First-principles data

Crystal & Space group & Functional & Result \\
\hline
intermetallic Fe2Co & I4/mmm & DFT-r2SCAN & electron occupation of the 3d subshell per iron atom 6.7; normalized first moment of the occupied Fe 3d projected density of states about E_F -2.98 eV; electron occupation of the 3d subshell per cobalt atom 7.8; normalized first moment of the occupied Co 3d projected density of states about E_F -2.84 eV \\
Sn3TeSe2 & P-3m1 & r2SCAN+rVV10 & shortest Sn–Se bond length 3.00 Å; shortest Sn–Te bond length 3.14 Å \\
intermetallic RhGaAl2 & Cmcm & DFT-r2SCAN & theoretical bandgap 0.00 eV \\
Tl2CeMgSe4 (thallium cerium magnesium selenide) & P2/m & r2SCAN+rVV10 & ΔE_f -1.23 eV/atom \\
intermetallic BaY2Pt9 & R-3m & DFT-r2SCAN & electron occupation of the 5p subshell per barium atom 6.0; normalized first moment of the occupied Ba 5p projected density of states about E_F -12.85 eV; electron occupation of the 4d subshell per yttrium atom 2.0; normalized first moment of the occupied Y 4d projected density of states about E_F -3.37 eV; electron occupation of the 5d subshell per platinum atom 9.0; normalized first moment of the occupied Pt 5d projected density of states about E_F -3.35 eV \\
Sc3Pd2Ga4 & C2/m & DFT-r2SCAN & average QTAIM charge of Sc 1.54 e; average QTAIM charge of Pd -1.36 e; average QTAIM charge of Ga -0.48 e \\
Ba2Sn3S8 (barium tin sulfide) & C2/m & r2SCAN + SOC & r²SCAN energy gap with spin-orbit interaction 1.41 eV \\
SrLa2Se3 & Immm & r2SCAN+rVV10 & V_zz at the Sr nucleus -0.47 ×10²¹ V/m²; strontium electric field gradient (EFG) asymmetry parameter 0.70; size of the Sr NMR quadrupolar coupling C_Q 3.49 MHz; highest pure quadrupole resonance frequency of strontium 0.558 MHz; V_zz at the La nucleus 0.75 ×10²¹ V/m²; lanthanum electric field gradient (EFG) asymmetry parameter 0.80 \\
MgSb2F12 & C2 & r2SCAN+rVV10 shifted to the HSE06 gap & zero-frequency electronic refractive index 1.46; high-frequency dielectric constant 2.15; refractive index n (λ = 589 nm) 1.47; double refraction at long wavelengths 0.007; Δn(589 nm) 0.007; Abbe number 82 \\
Cs2PbGeBr6 & Fm-3m & r2SCAN+rVV10 & formation energy relative to the convex hull 22 meV/atom; energy of cohesion 3.10 eV/atom; crystallographic density D_x 4.64 g cm⁻³; formation energy E_f calculated with spin–orbit coupling (SOC) -1.315 eV/atom \\
Cu2MnCl5 (copper manganese chloride) & Cm & DFT-HSE06 & theoretical bandgap 0.00 eV \\
intermetallic TiCuAuIn & F-43m & DFT-r2SCAN & reflectivity at 450 nm 48 %; reflectivity at 550 nm 39 %; reflectivity at 633 nm 43 %; reflectivity at 650 nm 44 % \\
Ba2PtPuO6 & C2/m & DFT-r2SCAN & formation energy relative to the convex hull 24 meV/atom; energy of cohesion 5.54 eV/atom; crystallographic density D_x 8.26 g cm⁻³; formation energy E_f calculated with spin–orbit coupling (SOC) -2.584 eV/atom \\
Sn7Te10 (tin telluride) & R-3m & r2SCAN+rVV10 & shortest Sn–Te bond length 2.96 Å \\
LaGdS2 (lanthanum gadolinium sulfide) & R-3m & DFT-r2SCAN & V_zz at the La nucleus -2.22 ×10²¹ V/m²; lanthanum electric field gradient (EFG) asymmetry parameter 0.01; size of the La NMR quadrupolar coupling C_Q 11.0 MHz; highest pure quadrupole resonance frequency of lanthanum 2.37 MHz; V_zz at the Gd nucleus 1.21 ×10²¹ V/m²; gadolinium electric field gradient (EFG) asymmetry parameter 0.23 \\
NaNp5S8 (sodium neptunium sulfide) & I-4 & DFT-r2SCAN & V_zz at the Na nucleus 0.52 ×10²¹ V/m²; sodium electric field gradient (EFG) asymmetry parameter 0.12; size of the Na NMR quadrupolar coupling C_Q 1.30 MHz; highest pure quadrupole resonance frequency of sodium 0.651 MHz \\